r²SCAN+rVV10 gives AlN:In,Lu (8.33 and 8.33 cat%, respectively), layered hexagonal structure with the layers fixed flat (fully relaxed, single Al40In4Lu4N48 SQS) (remark: the same calculation in HSE06 missed its lab check) a calculated bandgap (counting any defect levels) of 2.91 eV.

GGA-PBEsol predicts that Pca2₁ HfO2 with 12.5% La on cation sites, compensated by vacancies on 3.12% of O sites (on a (111) polar-phase template at +2% epitaxial strain, in its own energetically favored orientation, one Hf28La4O62 quasirandom configuration) (remark: not checked against measurements; the best-oriented polar phase is strongly distorted) has a calculated bandgap (counting any defect levels) of 3.95 eV.

HSE06 on r²SCAN+rVV10 geometries predicts that monolayer GaInSe3 in the α-In2Se3 structure with atomic sequence Se–Ga–Se–In–Se from bottom to top (reversed form, fourfold metal above, in the cell of the polar form with fourfold metal below) (remark: not checked against measurements) has a calculated bandgap of 1.84 eV.

GGA-PBEsol predicts that Al-doped monoclinic Hf0.5Zr0.5O2 (P21/c) with Al on 12.5% of cation sites and charge-compensating vacancies on 3.12% of O sites (on a (001) polar-phase template at 0% epitaxial strain, in its own energetically favored orientation, one Hf14Zr14Al4O62 quasirandom configuration) (remark: not checked against measurements) has a calculated bandgap (counting any defect levels) of 3.79 eV.

HSE06 on r²SCAN+rVV10 geometries gives polar Pca2₁ HfO2 with cation-site fractions of 3.12% Ba and 6.25% Ta (0 GPa, one Hf29Ta2BaO64 quasirandom supercell, lowest of the unconstrained ferroelectric switching paths found, 32 formula units) a calculated bandgap (at the transition state) of 5.18 eV.

HSE predicts that t-phase Hf0.5Zr0.5O2 (space group P42/nmc) with 6.25 cation% Zn and 6.25 cation% W (fully relaxed, single Hf14Zr14Zn2W2O64 SQS) (remark: not checked against measurements; the tetragonal cell is distorted, and is tetragonal only on average) has a calculated bandgap (counting any defect levels) of 4.44 eV.

HSE06 on r²SCAN+rVV10 geometries predicts that a bilayer of α-In2Se3-type Ga2Te3 (fourfold side up) on α-In2Se3-type Ga2Te3 (fourfold side down) in AbBcA BcAaB stacking (site letters run upward through the stack, cations lowercase and anions uppercase) (remark: not checked against measurements; a layer's own planes slip at some shifts, so it may keep its form only by symmetry) has a calculated bandgap of 0.61 eV.

DFT-LDA predicts that antipolar orthorhombic (Pbca) ZrO2 co-doped with 6.25 cat.% Ge and 6.25 cat.% Ti (fully relaxed, single Zr28Ge2Ti2O64 SQS) (remark: not checked against measurements) has a calculated bandgap (counting any defect levels) of 2.86 eV.

HSE06 on r²SCAN+rVV10 geometries predicts that polar orthorhombic (Pca21) ZrO2 with Y on 3.12% of the cation sites, Gd on 3.12% of the cation sites and compensating vacancies on 1.56% of the O sites (stress-free, one quasi-random Zr30YGdO63 cell, uniform polarization reversal through the tetragonal structure) (remark: 4f levels left out) has a calculated bandgap (at the transition state) of 5.10 eV.

HSE06 on r²SCAN+rVV10 geometries predicts that Gd-doped antipolar orthorhombic Pbca Hf0.5Zr0.5O2 with 12.5% Gd on the cation sites and 3.12% charge-compensating O vacancies on the O sites (on a (001) polar-phase template at -2% epitaxial strain, in its own energetically favored orientation, one Hf14Zr14Gd4O62 quasirandom configuration) (remark: not checked against measurements; 4f levels left out) has a calculated bandgap (counting any defect levels) of 5.34 eV.

GGA-PBEsol gives strontium and molybdenum co-doped o-HfO2 (Pbcn), dopant contents 3.12% Sr and 3.12% Mo of cation sites (fully relaxed, single Hf30SrMoO64 SQS) (remark: not checked against measurements) a calculated bandgap (counting any defect levels) of 2.36 eV.

r²SCAN+rVV10 gives an AbbA CbbC bilayer of GaSe-type In2SSe with an Se/Se interface, atomic planes S-In-In-Se-Se-In-In-S from the bottom (site letters run upward through the stack, cations lowercase and anions uppercase) (remark: not checked against measurements) a calculated bandgap of 1.64 eV.